Calculated properties

compound, symmetry, theory, result
NaOsCl6, #84, r2SCAN+rVV10, mean Bader basin volume (Na) 9.4 Å³; mean Bader basin volume (Os) 12.9 Å³; mean Bader basin volume (Cl) 29.2 Å³
Y2Rh2Ga, #15, DFT-r2SCAN, mean Bader basin volume (Y) 15.9 Å³; mean Bader basin volume (Rh) 24.4 Å³; mean Bader basin volume (Ga) 19.3 Å³